Computed values

Crystal	Case	Method	Remark	Result
amorphous phase of In-Ga-Zn-O with 10:1:1 cation stoichiometry	metal with a share of the trapped electrons at an O vacancy (charge 0)	HSE06 on r2SCAN geometries	such values missed their lab check; a learned potential made the glass; some sites may ionize in a larger cell; some sites aren't minima in HSE06; some sites include a lasting rearrangement of the glass	magnitude of the ⁷¹Ga quadrupole coupling constant C_Q, averaged over 7 sites where the metal is Ga 14.7 MHz; smallest magnitude of the ⁷¹Ga quadrupole coupling constant C_Q over 7 sites where the metal is Ga 8.7 MHz; largest absolute ⁷¹Ga NQCC (C_Q) across 7 sites where that atom is Ga 19.3 MHz; site-to-site variation (1σ) in the magnitude of the ⁷¹Ga nuclear quadrupole coupling constant C_Q among 7 gallium sites 4.1 MHz
amorphous In-Ga-Zn oxide (In:Ga:Zn = 1:3:2)	nearest metal to an H on metal at an O vacancy holding two H (charge +2)	LAK on r2SCAN geometries	such values missed their lab check; a learned potential made the glass; some sites include a lasting rearrangement of the glass	magnitude of the ⁷¹Ga quadrupole coupling constant C_Q, averaged over 7 sites where the metal is Ga 15.1 MHz; smallest magnitude of the ⁷¹Ga quadrupole coupling constant C_Q over 7 sites where the metal is Ga 7.3 MHz; largest absolute ⁷¹Ga NQCC (C_Q) across 7 sites where that atom is Ga 26.9 MHz; site-to-site variation (1σ) in the magnitude of the ⁷¹Ga nuclear quadrupole coupling constant C_Q among 7 gallium sites 6.5 MHz
amorphous InGaZnO4 of low density (5.53 g/cm³)	metal with a share of the trapped electrons at an O vacancy (charge 0)	LAK on r2SCAN geometries	such values missed their lab check; a learned potential made the glass; some sites may ionize in a larger cell; some sites include a lasting rearrangement of the glass	magnitude of the ⁷¹Ga quadrupole coupling constant C_Q, averaged over 23 sites where the metal is Ga 17.2 MHz; smallest magnitude of the ⁷¹Ga quadrupole coupling constant C_Q over 23 sites where the metal is Ga 4.1 MHz; largest absolute ⁷¹Ga NQCC (C_Q) across 23 sites where that atom is Ga 28.0 MHz; site-to-site variation (1σ) in the magnitude of the ⁷¹Ga nuclear quadrupole coupling constant C_Q among 23 gallium sites 6.0 MHz
amorphous phase of In-Ga-Zn-O with 1:2:1 cation stoichiometry	metal atom (of those within 4 Å) whose 1s level changes most at an O vacancy (charge +2)	r²SCAN	such values missed their lab check; a learned potential made the glass; some sites aren't minima in HSE06; some sites include a lasting rearrangement of the glass	magnitude of the ⁷¹Ga quadrupole coupling constant C_Q, averaged over 16 sites where the metal is Ga 29.0 MHz; smallest magnitude of the ⁷¹Ga quadrupole coupling constant C_Q over 16 sites where the metal is Ga 9.5 MHz; largest absolute ⁷¹Ga NQCC (C_Q) across 16 sites where that atom is Ga 55.1 MHz; site-to-site variation (1σ) in the magnitude of the ⁷¹Ga nuclear quadrupole coupling constant C_Q among 16 gallium sites 13.4 MHz; mean magnitude of the ⁷¹Ga quadrupole coupling constant C_Q over the 12 sites bonded to 4 O 28.6 MHz; mean magnitude of the ⁷¹Ga quadrupole coupling constant C_Q over the 3 sites bonded to 5 O 21.9 MHz
amorphous In-Ga-O with In:Ga = 2:1	metal atom (of those within 4 Å) whose 1s level changes most at an O vacancy (charge +2)	LAK on r2SCAN geometries	such values missed their lab check; a learned potential made the glass; some sites aren't minima in HSE06; some sites include a lasting rearrangement of the glass	magnitude of the ⁷¹Ga quadrupole coupling constant C_Q, averaged over 14 sites where the metal is Ga 21.7 MHz; smallest magnitude of the ⁷¹Ga quadrupole coupling constant C_Q over 14 sites where the metal is Ga 9.1 MHz; largest absolute ⁷¹Ga NQCC (C_Q) across 14 sites where that atom is Ga 33.1 MHz; site-to-site variation (1σ) in the magnitude of the ⁷¹Ga nuclear quadrupole coupling constant C_Q among 14 gallium sites 7.3 MHz
amorphous Ga-Zn-O with Ga:Zn = 1:1	metal atom (of those within 4 Å) whose 1s level changes most at an O vacancy (charge +2)	r²SCAN	such values missed their lab check; a learned potential made the glass; some sites include a lasting rearrangement of the glass	magnitude of the ⁷¹Ga quadrupole coupling constant C_Q, averaged over 9 sites where the metal is Ga 36.1 MHz; smallest magnitude of the ⁷¹Ga quadrupole coupling constant C_Q over 9 sites where the metal is Ga 17.3 MHz; largest absolute ⁷¹Ga NQCC (C_Q) across 9 sites where that atom is Ga 61.0 MHz; site-to-site variation (1σ) in the magnitude of the ⁷¹Ga nuclear quadrupole coupling constant C_Q among 9 gallium sites 18.0 MHz
amorphous phase of In-Ga-Zn-O with 1:4:1 cation stoichiometry	metal with a share of the trapped electrons at interstitial H (charge -1; with two electrons trapped on metals)	LAK on r2SCAN geometries	such values missed their lab check; a learned potential made the glass; some sites may ionize in a larger cell; most sites include a lasting rearrangement of the glass; most sites are probably less stable than at charge +1	magnitude of the ⁷¹Ga quadrupole coupling constant C_Q, averaged over 17 sites where the metal is Ga 23.5 MHz; smallest magnitude of the ⁷¹Ga quadrupole coupling constant C_Q over 17 sites where the metal is Ga 9.0 MHz; largest absolute ⁷¹Ga NQCC (C_Q) across 17 sites where that atom is Ga 34.8 MHz; site-to-site variation (1σ) in the magnitude of the ⁷¹Ga nuclear quadrupole coupling constant C_Q among 17 gallium sites 7.5 MHz
amorphous Ga-Zn-O with Ga:Zn = 5:1	nearest metal to an H on metal at an O vacancy holding one H (charge +1)	LAK on r2SCAN geometries	such values missed their lab check; a learned potential made the glass; some sites include a lasting rearrangement of the glass	magnitude of the ⁷¹Ga quadrupole coupling constant C_Q, averaged over 24 sites where the metal is Ga 21.0 MHz; smallest magnitude of the ⁷¹Ga quadrupole coupling constant C_Q over 24 sites where the metal is Ga 8.4 MHz; largest absolute ⁷¹Ga NQCC (C_Q) across 24 sites where that atom is Ga 31.4 MHz; site-to-site variation (1σ) in the magnitude of the ⁷¹Ga nuclear quadrupole coupling constant C_Q among 24 gallium sites 6.0 MHz